crystal, case, method, remark, result
pre-reaction complex of the gas-phase protolysis W(OH)₃Cl₃ + H₂O → W(OH)₄Cl₂ + HCl, singlet state, ωB97X-D3(BJ), -, entropy at 298 K and 1 bar relative to the separated reactants -137.3 J/(mol K); H-O distance (additional bond between the two reactants) 1.52 Å; H-O Mayer bond order (additional bond between the two reactants) 0.23; total Hirshfeld charge on the first reactant's atoms -0.13 e
reactant-side complex in the gas-phase protolytic ligand exchange IrCl(CO)₃ + (CH₃)₃CNH₂ → Ir((CH₃)₃CNH)(CO)₃ + HCl, singlet state, ωB97X-D3(BJ), -, entropy at 298 K and 1 bar relative to the separated reactants -169.5 J/(mol K); total Hirshfeld charge on the first reactant's atoms -0.22 e
entrance-channel complex for gas-phase formation of Cu(SiCl₂I) from CuI and SiCl₂ by insertion, singlet state, ωB97X-D3(BJ), -, entropy at 298 K and 1 bar relative to the separated reactants -147.0 J/(mol K); total Hirshfeld charge on the first reactant's atoms -0.17 e
product complex of the gas-phase silylation Ru(CH2CHCH2)2(cod) + SiH4 → Ru(CH2CHCH2)(SiH3)(cod) + CH3CHCH2, "singlet; cod: 1,5-cyclooctadiene", ωB97X-D3(BJ), -, entropy at 298 K and 1 bar relative to the separated reactants -143.5 J/(mol K); C-Si distance (shorter additional bond between the two reactants) 2.64 Å; C-Si Mayer bond order (shorter additional bond between the two reactants) 0.20; C-Si distance (longer additional bond between the two reactants) 2.70 Å; C-Si Mayer bond order (longer additional bond between the two reactants) 0.14; total Hirshfeld charge on the first reactant's atoms 0.14 e
post-reaction complex for the gas-phase ligand metathesis Rh(CH₃)F₅ + Al(CH₃)₃ → Rh(CH₃)₂F₄ + Al(CH₃)₂F, quartet PES, ωB97X-D3(BJ), "a species has a lower, rearranged form; a species is a high-lying quartet, not what would really form", entropy at 298 K and 1 bar relative to the separated reactants -138.0 J/(mol K)
reactant complex of the gas-phase reaction Al(CH3CH(CH3)O)(CH3)2 + Si(NH2)(OSiH3)3 → Al(CH3CH(CH3)O)(CH3)(NH2) + Si(CH3)(OSiH3)3, singlet; second reactant: a molecular model of an amino group on oxide; surface modeled: silicon oxynitride, ωB97X-D3(BJ), -, entropy at 298 K and 1 bar relative to the separated reactants -259.5 J/(mol K); total Hirshfeld charge on the first reactant's atoms -0.20 e
the product complex of the gas-phase protolysis W(CH3O)2F4 + CH3OH → W(CH3O)3F3 + HF, singlet, ωB97X-D3(BJ), -, entropy at 298 K and 1 bar relative to the separated reactants -138.3 J/(mol K); total Hirshfeld charge on the first reactant's atoms -0.11 e
pre-reaction complex of the gas-phase protolysis RuCl₂(CO)₃ + HCOOH → Ru(HCOO)Cl(CO)₃ + HCl, singlet state, ωB97X-D3(BJ), -, entropy at 298 K and 1 bar relative to the separated reactants -178.9 J/(mol K); total Hirshfeld charge on the first reactant's atoms -0.10 e